Calculated properties

Within WC, a neutral Mg-on-S antisite in NaMgSO4F (space group C2/c) (32-atom cell, from the pure elements) (remark: doubtful: it includes the strain energy of another functional's geometry) is found to have a formation enthalpy of 6.6 eV.